First-principles data

LAK on r²SCAN geometries predicts that an O atom (bonded to 2 In and 2 Zn; 3.13 Å from the defect) at interstitial H (charge -1; as H on metal; nearest metals Zn at 1.6 Å, Zn at 1.7 Å, In at 2.8 Å, Zn at 2.8 Å and Zn at 3.3 Å) in amorphous oxide of In and Zn in the atomic ratio 1:2 (remark: such values missed their lab check; a learned potential made the glass; usually not the lowest form at this charge) has a C_Q (e²qQ/h) of ¹⁷O of 2.40 MHz. HSE06 on r²SCAN geometries predicts that an O atom (bonded to 4 In; 3.75 Å from the defect) at interstitial H (charge +1; as a hydroxyl; nearest metals In at 2.4 Å, In at 2.6 Å, Ga at 2.8 Å, In at 2.8 Å and In at 3.0 Å) in amorphous oxide of In and Ga in the atomic ratio 3:1 (remark: such values missed their lab check; a learned potential made the glass; includes a lasting rearrangement of the glass) has a C_Q (e²qQ/h) of ¹⁷O of -1.48 MHz. HSE06 on r²SCAN geometries gives an O atom (bonded to 3 Ga; 3.18 Å from the defect) at interstitial H (charge -1; as H on metal; nearest metals Ga at 1.6 Å, Ga at 2.5 Å, Ga at 3.0 Å, Ga at 3.2 Å and Ga at 3.3 Å) in amorphous Ga2O3 (remark: such values missed their lab check; a learned potential made the glass; usually not the lowest form at this charge; includes a lasting rearrangement of the glass; the sign means little, as η is near 1) a C_Q (e²qQ/h) of ¹⁷O of 5.27 MHz. LAK on r²SCAN geometries predicts that an O atom (bonded to 2 Ga and 1 Zn; 3.21 Å from the defect) at an O vacancy with one H 2.1 Å away (charge -1; as H on metal; the missing O was bonded to 1 Ga and 2 Zn; the metals nearest to the vacant site are Zn at 1.4 Å, Ga at 1.6 Å, Zn at 2.8 Å, Zn at 3.4 Å and Zn at 3.6 Å) in non-crystalline InGaZnO₄ (remark: such values missed their lab check; a learned potential made the glass; metals trap two of the electrons, and in HSE06 such forms are almost never as stable as charge +1; the sign means little, as η is near 1) has a C_Q (e²qQ/h) of ¹⁷O of -2.71 MHz. LAK on r²SCAN geometries gives an O atom (bonded to 2 Ga and 1 Zn; 2.77 Å from the defect) at interstitial H (charge -1; as a hydroxyl; nearest metals Zn at 2.4 Å, Zn at 2.4 Å, Ga at 2.6 Å, In at 2.7 Å and Ga at 3.0 Å) in amorphous In-Ga-Zn oxide (In:Ga:Zn = 1:3:6) (remark: such values missed their lab check; a learned potential made the glass; metals trap two of the electrons, and in HSE06 such forms are almost never as stable as charge +1; includes a lasting rearrangement of the glass) a C_Q (e²qQ/h) of ¹⁷O of 5.07 MHz. r2SCAN predicts that an O atom (bonded to 4 In and 1 Zn; 3.44 Å from the defect) at an O vacancy holding one H (charge +1; as H on metal; the missing O was bonded to 2 In and 1 Zn; nearest metals Zn at 1.9 Å, In at 2.2 Å, In at 2.5 Å, Zn at 3.2 Å and In at 3.2 Å) in amorphous oxide of In and Zn in the atomic ratio 5:1 (remark: such values missed their lab check; a learned potential made the glass) has a C_Q (e²qQ/h) of ¹⁷O of -2.42 MHz and an asymmetry parameter η of the electric field gradient tensor of 0.34. LAK on r²SCAN geometries predicts that an O atom (bonded to 2 Ga and 1 Zn; 3.57 Å from the defect) at interstitial H (charge -1; as a hydroxyl; nearest metals Ga at 2.3 Å, Ga at 2.4 Å, Ga at 2.4 Å, Zn at 2.7 Å and Ga at 3.1 Å) in amorphous oxide of Ga and Zn in the atomic ratio 5:1 (remark: such values missed their lab check; a learned potential made the glass; metals trap two of the electrons; includes a lasting rearrangement of the glass) has a C_Q (e²qQ/h) of ¹⁷O of 5.81 MHz. HSE06 on r²SCAN geometries predicts that an O atom (bonded to 2 In and 2 Zn at 2.05 to 2.22 Å) in a-In–Ga–Zn–O with cation ratio In:Ga:Zn = 3:2:1 (defect-free, quenched sample 5) (remark: such values missed their lab check; a learned potential made the glass) has a C_Q (e²qQ/h) of ¹⁷O of 2.93 MHz. r2SCAN gives an O atom (bonded to 3 Ga at 1.89 to 1.97 Å) in amorphous oxide of Ga and Zn in the atomic ratio 2:1 (defect-free, quenched sample 5) (remark: such values missed their lab check; a learned potential made the glass) a C_Q (e²qQ/h) of ¹⁷O of 6.04 MHz and an asymmetry parameter η of the electric field gradient tensor of 0.13. LAK on r²SCAN geometries predicts that an O atom (bonded to 1 Ga and 3 Zn; 3.92 Å from the defect) at interstitial H (charge +1; as a hydroxyl; nearest metals Zn at 2.5 Å, Ga at 2.5 Å, Zn at 2.5 Å, Zn at 2.6 Å and Ga at 2.8 Å) in amorphous oxide of Ga and Zn in the atomic ratio 1:1 (remark: such values missed their lab check; a learned potential made the glass; includes a lasting rearrangement of the glass) has a C_Q (e²qQ/h) of ¹⁷O of 3.91 MHz. LAK on r²SCAN geometries gives an O atom (bonded to 1 In, 1 Ga and 2 Zn; to 1 In and 2 Zn without the defect; 3.21 Å from the defect) at interstitial H (charge +1; as a hydroxyl; nearest metals Zn at 2.4 Å, Zn at 2.5 Å, Zn at 2.5 Å, In at 2.6 Å and In at 3.0 Å) in amorphous In-Ga-Zn oxide (In:Ga:Zn = 2:1:2) (remark: such values missed their lab check; a learned potential made the glass; includes a lasting rearrangement of the glass) a C_Q (e²qQ/h) of ¹⁷O of 3.64 MHz. HSE06 on r²SCAN geometries predicts that an O atom (bonded to 1 In and 2 Ga; 3.39 Å from the defect) at an O vacancy (charge +2; the missing O was bonded to 2 Ga and 1 Zn; nearest metals Zn at 2.6 Å, Ga at 2.9 Å, Ga at 3.0 Å, Zn at 3.1 Å and Zn at 3.2 Å) in a-In–Ga–Zn–O with cation ratio In:Ga:Zn = 1:1:2 (remark: such values missed their lab check; a learned potential made the glass; includes a lasting rearrangement of the glass) has a C_Q (e²qQ/h) of ¹⁷O of 6.98 MHz. r2SCAN predicts that an O atom (bonded to 3 In and 1 Zn at 2.08 to 2.24 Å) in amorphous oxide of In and Zn in the atomic ratio 2:1 (defect-free, quenched sample 4) (remark: such values missed their lab check; a learned potential made the glass) has a C_Q (e²qQ/h) of ¹⁷O of -3.28 MHz and an asymmetry parameter η of the electric field gradient tensor of 0.70. r2SCAN gives an O atom (bonded to 2 In and 2 Zn; 3.08 Å from the defect) at an O vacancy holding one H (charge +1; as H on metal; the missing O was bonded to 1 Ga and 2 Zn; nearest metals Ga at 1.8 Å, Zn at 2.1 Å, Zn at 2.8 Å, Zn at 3.2 Å and Zn at 3.3 Å) in a-In–Ga–Zn–O with cation ratio In:Ga:Zn = 1:1:4 (remark: such values missed their lab check; a learned potential made the glass; the sign means little, as η is near 1) a C_Q (e²qQ/h) of ¹⁷O of -2.53 MHz and an asymmetry parameter η of the electric field gradient tensor of 0.96. HSE06 on r²SCAN geometries gives an O atom (bonded to 2 Ga and 1 Zn at 1.83 to 1.97 Å) in a-In–Ga–Zn–O with cation ratio In:Ga:Zn = 2:3:1 (defect-free, quenched sample 8) (remark: such values missed their lab check; a learned potential made the glass) a C_Q (e²qQ/h) of ¹⁷O of 5.55 MHz. r2SCAN gives an O atom (bonded to 1 In and 2 Ga; 1.63 Å from the defect) at interstitial H (charge -1; as a hydroxyl; nearest metals Ga at 2.3 Å, Ga at 2.6 Å, In at 2.6 Å, Ga at 2.6 Å and In at 2.7 Å) in amorphous In-Ga oxide (In:Ga = 1:1) (remark: such values missed their lab check; a learned potential made the glass; metals trap two of the electrons, and in HSE06 such forms are almost never as stable as charge +1; includes a lasting rearrangement of the glass) a C_Q (e²qQ/h) of ¹⁷O of 3.08 MHz and an asymmetry parameter η of the electric field gradient tensor of 0.65. r2SCAN gives an O atom (bonded to 1 In and 2 Ga at 1.86 to 2.21 Å) in amorphous oxide of In and Ga in the atomic ratio 1:2 (defect-free, quenched sample 7) (remark: such values missed their lab check; a learned potential made the glass) a C_Q (e²qQ/h) of ¹⁷O of 4.03 MHz and an asymmetry parameter η of the electric field gradient tensor of 0.24. r2SCAN predicts that an O atom (bonded to 1 In, 1 Ga and 2 Zn; 3.06 Å from the defect) at an O vacancy holding one H (charge -1; as H on metal; the missing O was bonded to 2 In and 2 Zn; nearest metals In at 1.4 Å, In at 2.3 Å, Zn at 2.4 Å, Zn at 3.1 Å and Zn at 3.1 Å) in a-In–Ga–Zn–O with cation ratio In:Ga:Zn = 2:1:3 (remark: such values missed their lab check; a learned potential made the glass; it may ionize in a larger cell; metals trap two of the electrons, and in HSE06 such forms are almost never as stable as charge +1) has a C_Q (e²qQ/h) of ¹⁷O of 2.13 MHz and an asymmetry parameter η of the electric field gradient tensor of 0.77. HSE06 on r²SCAN geometries gives an O atom (bonded to 4 Zn at 1.93 to 2.28 Å) in amorphous oxide of In and Zn in the atomic ratio 1:5 (defect-free, quenched sample 4) (remark: such values missed their lab check; a learned potential made the glass) a C_Q (e²qQ/h) of ¹⁷O of 0.93 MHz. LAK on r²SCAN geometries gives an O atom (bonded to 4 In; 2.10 Å from the defect) at an O vacancy (charge +2; the missing O was bonded to 4 In; nearest metals In at 2.2 Å, In at 2.3 Å, In at 2.3 Å, In at 2.5 Å and In at 3.6 Å) in amorphous In-Ga oxide (In:Ga = 2:1) (remark: such values missed their lab check; a learned potential made the glass) a C_Q (e²qQ/h) of ¹⁷O of -1.65 MHz. r2SCAN predicts that an O atom (bonded to 3 In and 1 Zn; 3.12 Å from the defect) at an O vacancy holding one H (charge +1; as H on metal; the missing O was bonded to 2 In and 2 Zn; nearest metals Zn at 1.8 Å, In at 2.2 Å, In at 2.2 Å, Zn at 2.9 Å and Zn at 3.5 Å) in a-In–Ga–Zn–O with cation ratio In:Ga:Zn = 5:1:3 (remark: such values missed their lab check; a learned potential made the glass) has a C_Q (e²qQ/h) of ¹⁷O of -1.61 MHz and an asymmetry parameter η of the electric field gradient tensor of 0.47. LAK on r²SCAN geometries predicts that an O atom (bonded to 1 In, 2 Ga and 1 Zn; 3.12 Å from the defect) at interstitial H (charge -1; as H on metal; nearest metals In at 1.8 Å, Ga at 2.2 Å, Ga at 2.5 Å, Ga at 2.7 Å and In at 2.8 Å) in amorphous In-Ga-Zn oxide (In:Ga:Zn = 1:4:1) (remark: such values missed their lab check; a learned potential made the glass; usually not the lowest form at this charge; includes a lasting rearrangement of the glass) has a C_Q (e²qQ/h) of ¹⁷O of 2.70 MHz. r2SCAN predicts that an O atom (neighbours Zn at 1.95 Å (which has 4 O), Zn at 2.05 Å (5 O), In at 2.14 Å (4 O), In at 2.27 Å (6 O); 1.93 Å from the defect) at an O vacancy (charge +2; the missing O was bonded to 1 In and 3 Zn; nearest metals Zn at 2.3 Å, In at 2.3 Å, Zn at 2.6 Å, Zn at 2.7 Å and Zn at 2.7 Å) in amorphous oxide of In and Zn in the atomic ratio 1:3 (remark: such values missed their lab check; a learned potential made the glass) has a C_Q (e²qQ/h) of ¹⁷O of -2.81 MHz and an asymmetry parameter η of the electric field gradient tensor of 0.31. LAK on r²SCAN geometries predicts that an O atom (bonded to 1 In, 1 Ga and 1 Zn; 2.57 Å from the defect) at interstitial H (charge +1; as a hydroxyl; nearest metals Ga at 2.3 Å, Ga at 2.4 Å, In at 2.8 Å, Ga at 2.9 Å and In at 3.0 Å) in a-In–Ga–Zn–O with cation ratio In:Ga:Zn = 1:2:1 (remark: such values missed their lab check; a learned potential made the glass; includes a lasting rearrangement of the glass) has a C_Q (e²qQ/h) of ¹⁷O of 3.76 MHz.